Computed values

With DFT-HSE06, we obtain for aluminum-site zinc in rhombohedral AlLaO₃ in R-3c, #167 (lowest-energy structure taken separately for each charge) (remark: rough, as the host's stress is far from linear; the supercell may bias an open shell's anisotropy; it may have changed its form; not checked against measurements) a change in formation energy at +2% biaxial strain in the (001) plane (charge +1, Fermi level at the valence band top) of -473 meV.

Calculations on hafnium-site strontium adjacent to hafnium-site tungsten in ZrHfO₄ in Pc, #7 (ordered alloy, ground-state structure in each charge state) with DFT-HSE06 (remark: the supercell may bias an open shell's anisotropy; it may have changed its form; not checked against measurements) yield a change in formation energy at +2% biaxial strain in the (001) plane (charge -1, Fermi level at the valence band top) of -365 meV.